With r2SCAN, we obtain for Hf3N4 [R-3m] a shear modulus of 72.1 GPa, a Young's modulus of 195 GPa, a Poisson ratio of 0.36, a density of 11.7 g/cm³, a hydrostatic bulk modulus of 219 GPa and a universal anisotropy index of 9.0. Experiment gives Hf3N4 (cubic (c-Hf3N4), I-43d) a density of 13.06 g/cm³. Experiment gives Hf3N4 (cubic Th3P4 type, I-43d) a bulk modulus of 250 GPa (approximate, preliminary, pressure derivative fixed at 4).

With r2SCAN, we obtain for VW7 [P4/mmm, #123] a shear modulus of 146 GPa, a Young's modulus of 377 GPa, a Poisson ratio of 0.29, a density of 17.8 g/cm³, a hydrostatic bulk modulus of 305 GPa and a universal anisotropy index of 0.06.

With r2SCAN, we obtain for europium(II) carbonate [Pnma, #62] a shear modulus of 31.9 GPa, a Young's modulus of 82.6 GPa, a Poisson ratio of 0.29, a density of 5.49 g/cm³, a hydrostatic bulk modulus of 63.0 GPa and a universal anisotropy index of 0.47.

With r2SCAN, we obtain for Al2La3Zn [P4/mmm, #123] a shear modulus of 27.7 GPa, a Young's modulus of 70.0 GPa, a Poisson ratio of 0.26, a density of 5.43 g/cm³, a hydrostatic bulk modulus of 49.2 GPa and a universal anisotropy index of 1.5.

Calculations on AlSe [R3m] with r2SCAN+rVV10 yield a shear modulus of 19.0 GPa, a Young's modulus of 47.2 GPa, a Poisson ratio of 0.24, a density of 3.52 g/cm³, a hydrostatic bulk modulus of 25.4 GPa and a universal anisotropy index of 3.5.

With r2SCAN, we obtain for HfMg2O4 [C2/m, #12] a shear modulus of 64.9 GPa, a Young's modulus of 169 GPa, a Poisson ratio of 0.30, a density of 5.42 g/cm³, a hydrostatic bulk modulus of 141 GPa and a universal anisotropy index of 1.3.

With r2SCAN+rVV10, we obtain for Nb3SbTe3 [P6_3/m, #176] a shear modulus of 41.5 GPa, a Young's modulus of 104 GPa, a Poisson ratio of 0.26, a density of 7.25 g/cm³, a hydrostatic bulk modulus of 70.7 GPa and a universal anisotropy index of 0.72.

Calculations on AgAl2Zn2 [R-3m, #166] with r2SCAN yield a shear modulus of 39.3 GPa, a Young's modulus of 104 GPa, a Poisson ratio of 0.32, a density of 6.24 g/cm³, a hydrostatic bulk modulus of 96.9 GPa and a universal anisotropy index of 0.51.